Simulation summary

Compound & Space group & Functional & Result \\
\hline
Ba2CdZnO2Se2 & P3m1 & r2SCAN & hole eff. mass (ab plane) 0.79 m0; c-axis hole effective mass 12 m0 \\
NaLiMgO2 & P3m1 & r2SCAN & hole eff. mass (ab plane) 2.2 m0 \\
Al2BiSb & I-42d & r2SCAN+rVV10 & hole eff. mass (ab plane) 0.36 m0; c-axis hole effective mass 0.35 m0 \\
RaLa2Cr2O7 & I4/mmm & r2SCAN+U & hole eff. mass (ab plane) 2.4 m0; c-axis hole effective mass 18 m0 \\
Sr2As2S5 & Pca21 & r2SCAN & effective hole mass parallel to a 0.63 m0; c-axis hole effective mass 1.1 m0; effective hole mass parallel to b 1.7 m0 \\
Pb2Mn2CrO9 & P-1 & r2SCAN+U & effective hole mass 24° away from the [1−10] direction 4.1 m0; effective hole mass 27° away from the [111] direction 10 m0; effective hole mass 15° away from the [11−1] direction 14 m0 \\
CoSeO4·H2O & C2/c & r2SCAN+U & effective hole mass along a direction tilted 7° from the c axis 9.8 m0; effective hole mass parallel to b 14 m0; hole eff. mass (7° from bc-plane normal) 45 m0 \\
Na2YCl5 & Cmcm & r2SCAN+rVV10 & c-axis hole effective mass 1.2 m0; effective hole mass parallel to b 4.0 m0; effective hole mass parallel to a 24 m0 \\
C4H5BrN2S & Pca2_1 & r2SCAN+rVV10 & c-axis hole effective mass 3.2 m0; effective hole mass parallel to b 8.9 m0; effective hole mass parallel to a 10 m0 \\
ZrSnS4 & Pmn2_1 & r2SCAN+rVV10 & c-axis hole effective mass 0.40 m0; effective hole mass parallel to a 2.9 m0; effective hole mass parallel to b 5.8 m0 \\
Sr3FeScO6 & R-3c & r2SCAN+U & c-axis hole effective mass 25 m0 \\
CuPaSn2S5 & Cmc21 & r2SCAN+rVV10 & effective hole mass parallel to a 0.39 m0; effective hole mass parallel to b 1.1 m0; c-axis hole effective mass 1.2 m0 \\
Sr2PaVS6 & P2_1/c & r2SCAN & effective hole mass parallel to b 1.8 m0; effective hole mass along a direction 2° from the a axis 2.3 m0; hole effective mass at 2° from the normal to the ab plane 5.0 m0 \\
AgIn5Te4Se4 & P-42m & r2SCAN+rVV10 & hole eff. mass (ab plane) 0.61 m0; c-axis hole effective mass 13 m0 \\
RbAu(IO3)4 & C2 & r2SCAN & hole eff. mass (8° from bc-plane normal) 9.7 m0; effective hole mass along a direction tilted 8° from the c axis 13 m0; effective hole mass parallel to b 16 m0 \\
SrLaGaS4 & P2_1/m & r2SCAN+rVV10 & effective hole mass parallel to b 0.26 m0; effective hole mass along a direction 6° from the a axis 2.5 m0; hole effective mass at 6° from the normal to the ab plane 5.5 m0 \\